Simulation summary

Formula  Space group  System  Theory  Remark  Result
fluorite-type PtSn2  -  Pb incorporated on the Sn sublattice (Pb(Sn)), 1 in 16  r2SCAN+SOC  -  electronic DOS in a window of about ±0.4 eV centered on the Fermi energy 0.329 states/eV per atom
indium niobium oxide InNbO3  R-3, rhombohedral  2D form, 4 layers  LDA  -  valence band maximum below the vacuum level 4.33 eV
Cu4ZnCdGe2S4Te4  P1  -  MACE-MPA-0 (machine-learned potential)  -  ΔE_f -0.30 eV per atom
Pb3SrO4  Cmmm  -  LDA  -  computed VBM–CBM gap 0.00 eV
tantalum niobium germanide TaNb2Ge2  P4/mbm, tetragonal  -  PET-OMAD-S (machine-learned potential)  -  modulus of rigidity (Hill average) 84.87 GPa; E_VRH 219.6 GPa; elastic modulus C11 279.3 GPa; elastic modulus C12 150.1 GPa; elastic modulus C13 126.7 GPa; elastic modulus C33 242.2 GPa
Y2Ge2Bi  P4/mbm  -  r2SCAN  -  electronic DOS in a window of about ±0.4 eV centered on the Fermi energy 0.507 states/eV per atom
AgCu7  P2/m  Cd substituting for Cu (site 5 of 5), 1 in 28  r2SCAN  -  electronic DOS in a window of about ±0.4 eV centered on the Fermi energy 0.284 states/eV per atom
orthorhombic cadmium orthostannate  -  -  HSE06  -  ΔE_f -1.35 eV per atom
NiAs-type titanium(II) sulfide  -  vanadium incorporated on the Ti sublattice, 1 in 18  MS-PBEl  -  electronic DOS in a window of about ±0.4 eV centered on the Fermi energy 0.591 states/eV per atom
manganese(II) sulfide  Cmc2_1, orthorhombic  N incorporated on the S sublattice (N(S)), 1 in 16  HSE06  -  computed largest spacing between adjacent energy levels near the Fermi level 0.866 eV; computed electronic gap between occupied and empty levels 0.551 eV; net spin magnetic moment per cell 1 Bohr magnetons; largest on-site spin moment 4.082 Bohr magnetons
Cr2Al  P-3m1  (10-10) surface, 14.1 Å film  HISS  -  computed VBM–CBM gap 0.00 eV
intermetallic Y5Ru4Ni(101) surface  P4/mmm, tetragonal  6.6 Å film  HSE06  doubtful: it includes the strain energy of another functional's geometry  E_surf 1.93 J/m^2
Sn4TeS7  -  neutral Sn vacancy (next to 6 S) in a sheet, 36-atom cell  HSE06  doubtful  valence band maximum below the vacuum level 6.71 eV
Hg2Zn3S4Se(010) surface  Cm, monoclinic  5.9 Å film  vdW-DF-cx  -  valence band maximum below the vacuum level 5.62 eV
intermetallic SrPd2In  Pmmn, orthorhombic  -  LDA  -  electronic DOS in a window of about ±0.4 eV centered on the Fermi energy 0.385 states/eV per atom
HfPd4Te5Se5  P3m1, trigonal  neutral Se vacancy (V(Se)) (site 1 of 5), 45-atom cell, from the pure elements  LDA  doubtful: it includes the strain energy of another functional's geometry  formation enthalpy 1.61 eV